Calculated properties

compound  space group  method  result
LuH₂Br  R-3m, rhombohedral  optPBE-vdW  volume 15.1 Å³ per atom
TaZrCGe  P-6m2, hexagonal  MACE-MPA-0 (machine-learned potential)  lowest optical phonon at the zone centre (negative if imaginary) 61.43 cm⁻¹
TaNbTi2C2  P3m1  r2SCAN meta-GGA  resistivity times mean free path, ρλ (along c) 8.788 10⁻¹⁶ Ω m²
Ag2CdZrO4  I-4  MACE-MPA-0 (machine-learned potential)  shear modulus (Hill average) 3.16 GPa; Young's modulus (Hill average) 9.33 GPa; elastic constant C11 66.77 GPa; elastic constant C12 62.39 GPa; elastic constant C13 62.42 GPa; elastic constant C33 80.42 GPa